[PET-OMat-S (machine-learned potential)] tetragonal TaPd6Zn in #123 (remark: without LO-TO splitting): ω_max(Γ) = 209 cm^-1